Simulation summary

formula & case & method & remark & result \\
\hline
pair of neutral Ca and Ta atoms in vacuum & b = 0 trajectory on the lowest electronic state found, as a function of relative translational energy & scalar-relativistic MP2 & not checked against measurements; lacks spin-orbit coupling, which matters here; less sure, as one determinant describes the pair poorly & distance of closest approach (at 1 eV) 2.246 Å \\
pair of neutral B and In atoms in vacuum & b = 0 trajectory on the lowest electronic state found, as a function of relative translational energy & scalar-relativistic ωB97M-V & not checked against measurements & distance of closest approach (at 1 eV) 1.695 Å; distance of closest approach (at 3 eV) 1.575 Å; distance of closest approach (at 10 eV) 1.354 Å; distance of closest approach (at 30 eV) 1.096 Å; distance of closest approach (at 100 eV) 0.821 Å; distance of closest approach (at 300 eV) 0.609 Å \\
an isolated pair of neutral Co atoms & lowest electronic state found, head-on collision, by centre-of-mass energy & scalar-relativistic r²SCAN & not checked against measurements; r2SCAN's free Co atom has a configuration that isn't the lowest in CCSD(T) & distance of closest approach (at 1 eV) 1.569 Å; distance of closest approach (at 3 eV) 1.483 Å; distance of closest approach (at 10 eV) 1.325 Å; distance of closest approach (at 30 eV) 1.136 Å; distance of closest approach (at 100 eV) 0.914 Å; distance of closest approach (at 300 eV) 0.712 Å \\
pair of neutral Na and Ge atoms in vacuum & b = 0 trajectory on the lowest electronic state found, as a function of relative translational energy & scalar-relativistic Hartree-Fock & not checked against measurements & distance of closest approach (at 1 eV) 2.022 Å; distance of closest approach (at 3 eV) 1.817 Å; distance of closest approach (at 10 eV) 1.476 Å; distance of closest approach (at 30 eV) 1.156 Å; distance of closest approach (at 100 eV) 0.884 Å; distance of closest approach (at 300 eV) 0.667 Å \\
an isolated pair of neutral H and Nb atoms & lowest electronic state found, head-on collision, by centre-of-mass energy & scalar-relativistic PBE0 & not checked against measurements & distance of closest approach (at 1000 eV) 0.1829 Å; distance of closest approach (at 3000 eV) 0.0973 Å \\
pair of neutral B and C atoms in vacuum & b = 0 trajectory on the lowest electronic state found, as a function of relative translational energy & scalar-relativistic r²SCAN & not checked against measurements & distance of closest approach (at 1000 eV) 0.1766 Å; distance of closest approach (at 3000 eV) 0.0878 Å \\
an isolated pair of neutral Ni and Ag atoms & lowest electronic state found, head-on collision, by centre-of-mass energy & scalar-relativistic MP2 & not checked against measurements; less sure, as one determinant describes the pair poorly & distance of closest approach (at 30 eV) 1.332 Å \\
an isolated pair of neutral Ne and Ta atoms & lowest electronic state found, head-on collision, by centre-of-mass energy & scalar-relativistic CCSD(T) & not checked against measurements; lacks spin-orbit coupling, which matters here & distance of closest approach (at 1 eV) 2.047 Å; distance of closest approach (at 3 eV) 1.757 Å; distance of closest approach (at 10 eV) 1.470 Å; distance of closest approach (at 30 eV) 1.216 Å; distance of closest approach (at 100 eV) 0.939 Å; distance of closest approach (at 300 eV) 0.715 Å \\